Computed values

Calculations on Hf3Ti5Zn2 in Amm2 with PBEsol+DMFT yield a maximum dynamically screened moment of a d shell in the paramagnetic state of 0.246 Bohr magnetons, a maximum equal-time d-shell moment of 1.686 Bohr magnetons and a quasiparticle mass renormalisation of 1.150.
Calculations on Mg4Ta2Ni3Pd3 in P4/mmm (on the lattice of Mg4Ta2Pd3Pt3) with PBEsol+DMFT yield a maximum dynamically screened moment of a d shell in the paramagnetic state of 0.080 Bohr magnetons, a maximum equal-time d-shell moment of 1.004 Bohr magnetons and a quasiparticle mass renormalisation of 1.127.
Calculations on O8SrTiV2 in P-3 (keeping the SrGeV2O8 lattice) with PBEsol+DMFT yield a maximum dynamically screened moment of a d shell in the paramagnetic state of 0.050 Bohr magnetons and a maximum equal-time d-shell moment of 1.474 Bohr magnetons.
With PBEsol+DMFT, we obtain for CoNi3 in P-6m2 (+1% biaxial strain in the (0001) plane) a maximum dynamically screened moment of a d shell in the paramagnetic state of 1.039 Bohr magnetons, a maximum equal-time d-shell moment of 1.697 Bohr magnetons and a quasiparticle mass renormalisation of 2.406.
With PBEsol+DMFT, we obtain for CrRh2S4 in Fd-3m a maximum dynamically screened moment of a d shell in the paramagnetic state of 3.965 Bohr magnetons and a maximum equal-time d-shell moment of 4.107 Bohr magnetons.
Calculations on KOS2V2 in P4/mmm ((001) in-plane biaxial strain of +0.8%) with PBEsol+DMFT yield a maximum dynamically screened moment of a d shell in the paramagnetic state of 2.019 Bohr magnetons and a maximum equal-time d-shell moment of 2.426 Bohr magnetons.
Calculations on CrNbPt6 in P4/mmm with PBEsol+DMFT yield a maximum dynamically screened moment of a d shell in the paramagnetic state of 3.961 Bohr magnetons and a maximum equal-time d-shell moment of 4.107 Bohr magnetons.
Calculations on VW8 in I4/mmm with PBEsol+DMFT yield a maximum dynamically screened moment of a d shell in the paramagnetic state of 0.080 Bohr magnetons, a maximum equal-time d-shell moment of 1.776 Bohr magnetons and a quasiparticle mass renormalisation of 1.035.
Calculations on Ag2Fe3Ge in R-3m with PBEsol+DMFT (remark: not the ground state) yield a maximum dynamically screened moment of a d shell in the paramagnetic state of 2.075 Bohr magnetons and a maximum equal-time d-shell moment of 2.448 Bohr magnetons.
With PBEsol+DMFT, we obtain for Nb4FeIr3 in I4/mmm a maximum dynamically screened moment of a d shell in the paramagnetic state of 0.582 Bohr magnetons, a maximum equal-time d-shell moment of 1.890 Bohr magnetons and a quasiparticle mass renormalisation of 1.248.
Calculations on Cu2GaMnSe4 in Ama2 with PBEsol+DMFT (remark: not the ground state) yield a maximum dynamically screened moment of a d shell in the paramagnetic state of 4.325 Bohr magnetons and a maximum equal-time d-shell moment of 4.384 Bohr magnetons.
With PBEsol+DMFT, we obtain for Mn3O6W in R-3 (under uniaxial strain of -0.5% in the [11-20] direction) (remark: not the ground state) a maximum dynamically screened moment of a d shell in the paramagnetic state of 4.825 Bohr magnetons and a maximum equal-time d-shell moment of 4.843 Bohr magnetons.
With PBEsol+DMFT, we obtain for Fe5Pd in P-3m1 a maximum dynamically screened moment of a d shell in the paramagnetic state of 2.114 Bohr magnetons and a maximum equal-time d-shell moment of 2.555 Bohr magnetons.
Calculations on GaPdPt2Sc4 in R-3m (under uniaxial strain of -1.5% in the [0001] direction) with PBEsol+DMFT yield a maximum dynamically screened moment of a d shell in the paramagnetic state of 0.015 Bohr magnetons, a maximum equal-time d-shell moment of 0.740 Bohr magnetons and a quasiparticle mass renormalisation of 1.002.
Calculations on SrPtNi4 in P-6m2 with PBEsol+DMFT yield a maximum dynamically screened moment of a d shell in the paramagnetic state of 0.575 Bohr magnetons, a maximum equal-time d-shell moment of 1.028 Bohr magnetons and a quasiparticle mass renormalisation of 2.651.
Calculations on GeN2V3 in P6_3/mmc with PBEsol+DMFT yield a maximum dynamically screened moment of a d shell in the paramagnetic state of 0.427 Bohr magnetons, a maximum equal-time d-shell moment of 1.856 Bohr magnetons and a quasiparticle mass renormalisation of 1.502.
With PBEsol+DMFT, we obtain for Al4Co5 in I4/mmm (under biaxial strain of -4.5% in the (001) plane, other dimensions fixed) a maximum dynamically screened moment of a d shell in the paramagnetic state of 0.305 Bohr magnetons, a maximum equal-time d-shell moment of 1.384 Bohr magnetons and a quasiparticle mass renormalisation of 1.574.
Calculations on Fe5Hf4Sc in P4/mmm with PBEsol+DMFT yield a maximum dynamically screened moment of a d shell in the paramagnetic state of 0.133 Bohr magnetons, a maximum equal-time d-shell moment of 1.629 Bohr magnetons and a quasiparticle mass renormalisation of 1.261.
With PBEsol+DMFT, we obtain for RhSn2 in Fm-3m a maximum dynamically screened moment of a d shell in the paramagnetic state of 0.028 Bohr magnetons, a maximum equal-time d-shell moment of 1.108 Bohr magnetons and a quasiparticle mass renormalisation of 1.029.
With PBEsol+DMFT, we obtain for Hf2Ir2Co2SnAl in P-4m2 a maximum dynamically screened moment of a d shell in the paramagnetic state of 0.988 Bohr magnetons, a maximum equal-time d-shell moment of 1.577 Bohr magnetons and a quasiparticle mass renormalisation of 3.182.
Calculations on Hf3Fe4Al in R-3m with PBEsol+DMFT yield a maximum dynamically screened moment of a d shell in the paramagnetic state of 0.252 Bohr magnetons, a maximum equal-time d-shell moment of 1.656 Bohr magnetons and a quasiparticle mass renormalisation of 1.338.
With PBEsol+DMFT, we obtain for Cl6In2RbTi in R3 ((0001) in-plane biaxial strain of +0.75%) a maximum dynamically screened moment of a d shell in the paramagnetic state of 0.991 Bohr magnetons and a maximum equal-time d-shell moment of 1.388 Bohr magnetons.
With PBEsol+DMFT, we obtain for RuZrTaN2 in R3m a maximum dynamically screened moment of a d shell in the paramagnetic state of 0.084 Bohr magnetons, a maximum equal-time d-shell moment of 1.505 Bohr magnetons and a quasiparticle mass renormalisation of 1.047.
With PBEsol+DMFT, we obtain for MgRuO4 in I41/a a maximum dynamically screened moment of a d shell in the paramagnetic state of 1.155 Bohr magnetons and a maximum equal-time d-shell moment of 1.911 Bohr magnetons.